At the DFT-HSE06 level, F6Ni2Sr (space group P-31m) shows a theoretical bandgap energy of 6.34 eV.